| Formula | Space group | System | Functional | Remark | ¹⁷O CQ [MHz] | Site spin magnetisation (Voronoi-cell integration) [electrons] |
|---|---|---|---|---|---|---|
| α-quartz silicon dioxide | P3_221, #154 | arsenic replacing silicon adjacent to a silicon vacancy defect, charge 0, spin 1/2, about C1 symmetry, nucleus: O with 2 Si at 1.67 Å, part of the defect, 2.88 Å from the atom with the most spin | r2SCAN on HSE06 geometries | - | -7.76 | -0.001 |
| monoclinic hafnia | P2_1/c, #14 | nickel replacing hafnium, charge 0, spin 1, about C1 symmetry, nucleus: O with 3 Hf at 2.04 to 2.18 Å, 4.02 Å from the atom with the most spin | r2SCAN on HSE06 geometries | the ground state is unsure | 1.21 | 0.058 |
| m-zirconium dioxide | - | silicon replacing zirconium, charge -1, spin 1/2, about C1 symmetry, nucleus: O with 1 Si at 1.66 Å and 2 Zr at 2.13 to 2.22 Å, 1.66 Å from the atom with the most spin | r2SCAN on HSE06 geometries | - | -3.13 | 0.051 |
| IGZO (InGaZnO4) | P2/m, #10 | iridium replacing gallium, Ga and Zn ordered in rows, charge +3, spin 1/2, about Cs symmetry, nucleus: O with 1 Ir at 1.79 Å, 1 Ga at 2.10 Å and 1 Zn at 2.22 Å, 1.79 Å from the atom with the most spin, mean of 2 alike | r2SCAN on HSE06 geometries | - | 7.54 | 0.145 |
| α-aluminum oxide | - | hydrogen at an interstitial site, charge 0, spin 1/2, about S6 symmetry, nucleus: O with 4 Al at 1.85 to 1.97 Å, 4.23 Å from the atom with the most spin, mean of 6 alike | r2SCAN on HSE06 geometries | this charge is never the stable one | 2.22 | 0.002 |